{"compound": "pristine W(110) surface", "system": "reaction MoCl5 → MoCl4* + Cl* (dissociative adsorption), 1.13 nm² supercell", "method": "rev-vdW-DF2//r²SCAN+rVV10", "remark": "not checked against measurements", "reaction energy (from the separated reactants to the product) [eV]": -6.41, "reaction energy (from the separated reactants to the product, at the best site found) [eV]": -7.11}
{"compound": "otherwise H-covered Si(110)", "system": "reaction Si3H8(g) → Si2H5* + SiH3* (dissociative adsorption) at two top atoms that surface each other across a trough (bare Si and bare Si), 1.25 nm² cell", "method": "HSE06-D3(BJ)//r²SCAN+rVV10", "remark": "r2SCAN+rVV10 missed its lab check on barriers", "activation barrier (from the adsorbed state) [eV]": 0.51, "transition-state energy (relative to the separated reactants) [eV]": -0.11, "reverse barrier [eV]": 2.71, "overall barrier (largest rise from any state to a later one) [eV]": 0.51}
{"compound": "gas-phase electron-impact dissociative ionization VOF2 + e⁻ → O⁺ + VF2 + 2e⁻", "method": "ωB97M-V//ωB97X-D3(BJ)", "remark": "not checked against measurements", "thermochemical threshold energy at 0 K [eV]": 19.34}
{"compound": "gaseous Te(NH2)(NEtMe)⁻", "system": "doublet, anion of: amido(ethylmethylamido)tellurium", "method": "ωB97X-D3(BJ)", "shortest Te-N distance (center to ligand) [Å]": 2.216, "longest Te-N distance (center to ligand) [Å]": 2.235, "N-Te-N angle [degrees]": 152}
{"compound": "α-cristobalite SiO2(101) at a single-silanol coverage of 4.9 groups/nm²", "system": "etch step (*O)2(*S)SiF + HF(g) + H2O(g) → (*O)2SiF2 + *SH + H2O(g) (HF breaking the Si-S back bond, with H2O as the proton's relay; S in place of one of the site's O neighbours), cell area 1.63 nm²", "method": "transition-state theory on HSE06-D3(BJ)//r²SCAN+rVV10", "remark": "r2SCAN+rVV10 missed its lab check on barriers; the products lie above the transition state", "log10 of the rate constant of crossing the barrier in s⁻¹ (from the adsorbed state, 25 °C)": -4.9, "log10 of the rate constant of crossing the barrier in s⁻¹ (from the adsorbed state, 250 °C)": 2.3, "log10 of the rate constant of crossing the barrier in s⁻¹ (from the adsorbed state, 600 °C)": 6.2}
{"compound": "gas-phase reaction CH3CH(CH3)OH → CH3CHCH2 + H2O", "method": "ωB97M-V//PBE0-D3(BJ)", "remark": "this method missed its lab check on main-group barriers", "activation enthalpy at 298 K (one step) [kJ/mol]": 264.4}
{"compound": "CHCHCO* + O* → CCHCO* + OH* step on the (0001) surface of Ru", "method": "harmonic transition-state theory on r²SCAN+rVV10//rev-vdW-DF2", "remark": "the same calculation in rev-vdW-DF2 missed its lab check on barriers", "log10 of the forward rate constant in s⁻¹ (200 °C, per site at unit coverages)": -3.2, "log10 of the forward rate constant in s⁻¹ (300 °C, per site at unit coverages)": -0.3, "log10 of the forward rate constant in s⁻¹ (400 °C, per site at unit coverages)": 1.7, "log10 of the backward rate constant in s⁻¹ (300 °C, per site at unit coverages)": 4.2}
{"compound": "monoclinic zirconia", "space_group": "P2_1/c, #14", "system": "Ge_{Zr}–V_{O} center, charge 0, on the O site with 3 Zr at 2.05 to 2.16 Å, atom: Ge with 3 O at 1.90 to 2.03 Å, part of the defect", "method": "r²SCAN ΔSCF", "remark": "such values missed their lab check", "core-level Ge 2p binding-energy shift (relative to Ge on Zr's site at charge 0) [eV]": -1.18, "initial-state part of the Ge 2p shift (relative to Ge on Zr's site at charge 0) [eV]": -1.08, "final-state (screening) part of the Ge 2p shift (relative to Ge on Zr's site at charge 0) [eV]": -0.10}
{"compound": "gas-phase dissociation Al(CH2SiMe3)Cl2⁻ → AlCl2⁻ + CH2SiMe3", "method": "ωB97M-V//ωB97X-D3(BJ)", "remark": "not checked against measurements", "dissociation energy at 0 K [eV]": 2.12}
{"compound": "reaction Si2H6* → 2 SiH3* on Si-terminated ZrSi2(021) (axes c < a < b)", "method": "RPBE//rev-vdW-DF2", "remark": "not checked against measurements; a pose with a barely broken bond is lower", "reaction energy (each species adsorbed separately) [eV]": -1.82}
{"compound": "the gas-phase dissociation HfCp2H⁺ → HfCp2 + H⁺", "method": "ωB97M-V//ωB97X-D3(BJ)", "remark": "not checked against measurements; a ground state's spin is unsure", "dissociation energy at 0 K [eV]": 11.25}
{"compound": "clean copper (111) surface", "system": "reaction HfCp(NMe2)3 → C11H22HfN3* + H* (by C-H scission; HfCp(NMe2)3 = (cyclopentadienyl)tris(dimethylamido)hafnium) at a full inhibitor layer of 3-hexyne (bound by hexyne → C6H9* + ½ H2; 2.7 per nm²), surface cell area 1.48 nm²", "method": "optB88-vdW//r²SCAN+rVV10", "remark": "not checked against measurements; a product has no bond to the surface, and might desorb; the inhibitors move aside, over an unknown barrier", "reaction energy (from the separated reactants to the adsorbed products) [eV]": 0.51}
{"compound": "substrate-free HfO2 film with a thickness of 8 cation layers, cut parallel to the (011) plane of the polar Pca21 crystal", "system": "c-axis polarization, per 37 Å² cell: 2 extra OH⁻ on the positive side, 2 extra H⁺ on the negative side", "method": "one-shot HSE06 on r²SCAN+rVV10 orbitals and geometries", "remark": "not checked against measurements; includes the effect of the field from its faces' net charge; it may have no barrier to the lower form; only metastable", "excess energy per surface area (mean of both faces, relative to the crystal and free H2O at 0 K) [J/m²]": 1.132, "energy relative to the bulk monoclinic (P21/c) phase and free H2O at 0 K [meV per cation]": 399.7}
{"compound": "a-SiO2 on a-InGaZnO4", "system": "O atom (bonded to 1 H at 0.97 Å, 1 Zn at 2.13 Å and 2 In at 2.25 to 2.29 Å; bonded to the added H; 2.4 Å into the amorphous InGaZnO4 from the interface) at a Ga vacancy with added H (charge 0; 2.8 Å into the amorphous InGaZnO4 from the interface) in a stack", "method": "PBEsol ΔSCF on HSE06 geometries", "remark": "atoms' shifts narrowly missed their lab check; one small model of the interface; includes a wider rearrangement of the stack", "core-level O 1s binding-energy shift (relative to the mean line inside the amorphous InGaZnO4 without the defect) [eV]": 1.07, "initial-state part of the O 1s shift (relative to the mean line inside the amorphous InGaZnO4 without the defect) [eV]": 0.35, "final-state (screening) part of the O 1s shift (relative to the mean line inside the amorphous InGaZnO4 without the defect) [eV]": 0.72}
{"compound": "C40 TaSi2(0001)/O/C40 TaSi2(0001) junction with 6.7 O atoms/nm²", "system": "from bottom to top, no twist between close-packed directions", "method": "DFT-PBEsol", "remark": "the same calculation in r2SCAN missed its lab check; an idealized interface; the parted faces rebuild; a lower structure may exist", "work of separation (at the weakest cut) [J/m²]": 2.23}
{"compound": "Mo(C6H6) adsorbed on Si-terminated Mo3Si(110)", "method": "optB88-vdW//rev-vdW-DF2", "remark": "the same calculation in rev-vdW-DF2 missed its lab check", "formation energy (against Mo(s), CH4(g) and H2(g)) [eV]": 5.21}